Calculated properties

HgZnSSe (P4/mmm, No. 123) / PET-OMat-S (machine-learned potential) / heat of formation: -0.16 eV per atom